DFT results

Th2AuSb3 (space group P-4m2) by DFT (PBE) -> net spin moment 0.00 μ_B/atom
SrLaCu$_{4}$ intermetallic (space group P6/mmm) by DFT (r2SCAN) -> net spin moment 0.00 μ_B/atom
Sr2MnFeO6 (space group P4/mmm) by r²SCAN+U (remark: the magnetic order is undecided) -> net spin moment 0.00 μ_B/atom
Hf$_{5}$Pt$_{19}$ intermetallic (space group P$\bar{6}$2m) by DFT (r2SCAN) -> net spin moment 0.00 μ_B/atom
Cs$_{2}$CdP$_{2}$O$_{7}$ (space group Pnma) by hybrid DFT (HSE06) -> net spin moment 0.00 μ_B/atom
lithium gallium sulfide (LiGaS$_{2}$) (space group Pna2$_{1}$) by r²SCAN+rVV10 -> net spin moment 0.00 μ_B/atom
Cs2Ni3Sn5 (space group R-3m) by DFT (PBE) -> net spin moment 0.00 μ_B/atom
SnSbTe (space group P3m1) by r²SCAN+rVV10 -> net spin moment 0.00 μ_B/atom
Ca2Rh5B4 (space group Fmmm) by DFT (r2SCAN) -> net spin moment 0.00 μ_B/atom
CaLuIr$_{2}$ intermetallic (space group Fm$\bar{3}$m) by DFT (PBE) -> net spin moment 0.00 μ_B/atom
yttrium indium zirconium nitride (Y$_{3}$InZrN$_{4}$) (space group P4/nmm) by DFT (r2SCAN) -> net spin moment 0.00 μ_B/atom
lithium copper bromide (LiCuBr$_{2}$) (space group I4$_{1}$/amd) by r²SCAN+rVV10 -> net spin moment 0.00 μ_B/atom
rubidium thallium lead fluoride (Rb$_{5}$Tl$_{2}$Pb$_{2}$F$_{11}$) (space group I4/mmm) by DFT (r2SCAN) -> net spin moment 0.00 μ_B/atom
Rh$_{4}$P$_{5}$Te$_{3}$ (space group R3) by DFT (r2SCAN) -> net spin moment 0.00 μ_B/atom
HoRuGa3 (space group Pm-3m) by DFT (r2SCAN) (remark: 4f moments left out) -> net spin moment 0.00 μ_B/atom
bismuth indium fluoride (BiInF$_{8}$) (space group P6$_{2}$22) by r²SCAN+rVV10 -> net spin moment 0.00 μ_B/atom